Simulation summary

- m-HfO2, C-on-O substitution, O site in a shell of 4 Hf, mean radius 2.20 Å, charge states -1 and -2 with net moments of 1 μB and 0 μB respectively: r2SCAN (remark: one charge is never the lowest (negative U); the host also self-traps holes; such energies were too low in their lab check) vertical emission energy if radiative (hole capture at charge -2) 1.37 eV, vertical photoionization energy (hole release from charge -1) 3.20 eV
- a 3-atom Zn cluster on monolayer WSe2, lowest form found, unreacted with the surface: rev-vdW-DF2 (remark: the same calculation in r2SCAN+rVV10 missed its lab check) binding energy per atom against isolated adatoms (positive if bound) 0.12 eV, energy to detach one atom as an isolated adatom 0.28 eV, energy per atom relative to the bulk metal 0.84 eV, binding energy per atom against free atoms (positive if bound) 0.27 eV
- TiN(111) with a mixed O/OH termination (O:OH = 2:1) filling all sites of the next N layer, Ga atom (bonded to 3 C, and to O of the surface) of intact adsorbed GaEt3, 1.08 nm⁻² coverage: r2SCAN on r2SCAN+rVV10 geometries (remark: an idealized termination) Bader charge of Ga (ground state) 1.32 e
- non-crystalline In–Ga–Zn oxide with [In]:[Ga]:[Zn] = 2:2:1, O atom (neighbours Ga at 1.84 Å (which has 4 O), Zn at 1.92 Å (4 O), In at 2.20 Å (6 O)), sample 7, generated by quenching, no defect introduced: r2SCAN ΔSCF (remark: not checked against measurements; a learned potential made the glass) core-level O 1s binding-energy shift (relative to its element's mean in the defect-free film) -0.29 eV
- non-crystalline In-Zn oxide of metal composition In:Zn = 2:1, O atom (bonded to 3 In and 1 Zn; 2.84 Å from the defect) at an O vacancy holding two H (charge +2; as one H on metal and a hydroxyl; the missing O was bonded to 4 In; nearest metals In at 2.1 Å, In at 2.2 Å, In at 2.7 Å, In at 3.1 Å and In at 3.5 Å): LAK on r2SCAN geometries (remark: such values missed their lab check; a learned potential made the glass; the sign means little, as η is near 1) quadrupole coupling C_Q of ¹⁷O -3.29 MHz
- CH2CHC* → CHCHC* + H* on Ni/Si-terminated NiSi(111): harmonic transition-state theory on rev-vdW-DF2 (remark: this method missed its lab check on barriers) log10 of the forward rate constant in s⁻¹ (200 °C) 3.5, log10 of the forward rate constant in s⁻¹ (300 °C) 5.2, log10 of the forward rate constant in s⁻¹ (400 °C) 6.5, log10 of the backward rate constant in s⁻¹ (300 °C, per site at unit coverages) 2.5
- D019 Al3Y (P63/mmc): PBEsol + Boltzmann transport (remark: the same calculation in r2SCAN missed its lab check) phonon-limited resistivity at 295 K (along a) 24.1 μΩ cm, phonon-limited resistivity at 295 K (along c) 11.5 μΩ cm, phonon-limited resistivity at 295 K (averaged over directions) 17.7 μΩ cm
- monoclinic InGaZnO4 (P2/m), gallium–oxygen divacancy, ordered cation arrangement, O site bonded to 2 Ga and 2 Zn at 1.99 Å on average, net magnetization 2 μB (q = +1), 1 μB (q = 0): DD-r2SCAN (remark: one charge is never the lowest (negative U)) mass-weighted displacement ΔQ between the charge states (+1/0) 3.57 amu^½ Å, largest displacement of an atom between the charge states (+1/0) 0.29 Å